Simulation summary

rev-vdW-DF2 run on ZnIr3W2 (P4/mmm), Cd_Zn, on 1 of 4 sublattice sites finished: DOS near EF (about ±0.4 eV) = 0.501 states/eV per atom
r²SCAN+D3(BJ)-ATM run on CuPtLa3 (C2/m) finished: theoretical bandgap energy = 0.00 eV